First-principles data

Formula; Space group; Method; Remark; Net magnetic moment [μB/atom]
K2Pt4B; I4/mmm; r2SCAN meta-GGA; -; 0.00
NaNi3F12; P-1, No. 2; r2SCAN+U; -; 0.06
ordered Hg0.75Cd0.25; Fm-3m, No. 225; r2SCAN meta-GGA; -; 0.00
Li2CdGeS4; Pmn21; HSE06 hybrid DFT; -; 0.00
Mg2RhPb; Fm-3m, No. 225; r2SCAN meta-GGA; -; 0.00
LaCd4Bi4; C2/m, No. 12; r2SCAN meta-GGA; -; 0.00
Th2ScH6; I4/mmm, No. 139; r2SCAN+rVV10; -; 0.00
Mg3NiCuSb3; P3m1, No. 156; r2SCAN meta-GGA; -; 0.00
La12Ni3Zn4; R3, No. 146; r2SCAN+rVV10; -; 0.00
Na2Pt3S4; Fmmm, No. 69; r2SCAN meta-GGA; -; 0.00
Li2MnN2; I-4, No. 82; r2SCAN+rVV10; -; 0.20
KYCu2As2; P-3m1; r2SCAN meta-GGA; -; 0.00
FeCoSb4; C2/m, No. 12; DFT (PBE); -; 0.00
ThMgCo4; P63mc; r2SCAN meta-GGA; -; 0.90
ScMn6GaSn5; P-6m2, No. 187; r2SCAN meta-GGA; the magnetic order is undecided; 0.00
Rb4Pb3P4S15; P1, No. 1; r2SCAN meta-GGA; -; 0.00